First-principles data

Q: What does r²SCAN give for a Zn atom (bonded to 4 O; to 5 O without the defect; 2.70 Å from the defect) at interstitial H (charge -1; as a hydroxyl; nearest metals Zn at 2.3 Å, Zn at 2.7 Å, Zn at 2.7 Å, Ga at 2.8 Å and In at 2.8 Å) in a-In–Ga–Zn–O with cation ratio In:Ga:Zn = 1:1:4 (remark: such values missed their lab check; a learned potential made the glass; metals trap two of the electrons, and in HSE06 such forms are almost never as stable as charge +1; includes a lasting rearrangement of the glass)?
A: The ⁶⁷Zn C_Q is 24.4 MHz and the quadrupolar asymmetry parameter η_Q is 0.25.

Q: What does r2SCAN with semicore states give for a Zn atom (bonded to 4 O at 1.96 to 2.12 Å) (the lower in coupling of 2 such) in amorphous Ga-Zn oxide (Ga:Zn = 1:5) (defect-free, quenched sample 4) (remark: such values missed their lab check; a learned potential made the glass)?
A: The ⁶⁷Zn C_Q is 23.6 MHz.